Simulation summary

crystal; symmetry; theory; remark; formation energy [eV per atom]
Hf2Co3Ni4; C2/m; LDA; doubtful: it includes the strain energy of another functional's geometry; -0.45